ωB97X-D3(BJ) run on gaseous LaCl⁻, doublet, anion of: lanthanum monochloride finished: stockholder (Hirshfeld) charge on La = -0.58 e, stockholder (Hirshfeld) charge on Cl = -0.42 e, Hirshfeld atomic spin population of lanthanum = 0.99, Hirshfeld atomic spin population of chlorine = 0.01
PBEsol ΔSCF on r2SCAN+rVV10 geometries run on (0001)-oriented β-Si3N4 with surface concentrations of 6.0 × 10¹⁴ NH2/cm² and 6.0 × 10¹⁴ NH/cm², C atom (bonded to H, O and 2 C; one of 4 alike) of intact adsorbed Hf(OiPr)4, surface coverage 0.67 nm⁻² (remark: not checked against measurements) finished: core-level C 1s binding-energy shift (relative to C bonded to H, O and 2 C in gaseous Hf(OiPr)4) = -1.32 eV
HSE06 run on wurtzite ZnO, N_O–Zn_i, charge +2, spin 1/2, about C1 symmetry, nucleus: N with 5 Zn at 1.97 to 2.20 Å, part of the defect and with the most spin finished: ¹⁴N principal hyperfine coupling constant (smallest in magnitude) = -9.79 MHz, intermediate-magnitude principal value of the ¹⁴N hyperfine tensor = -10.2 MHz, largest-magnitude principal value of the ¹⁴N hyperfine tensor = 90.1 MHz, core-polarization contribution to the ¹⁴N isotropic hyperfine coupling constant = -34.6 MHz
LDA run on wurtzite Al0.75Sc0.25N doped with 16.7% La on the cation sites, (0001)-oriented film at +1% biaxial strain, single Al28Sc12La8N48 special quasirandom structure (remark: the same calculation in r2SCAN+rVV10 missed its lab check) finished: kt^2 = 19.0 %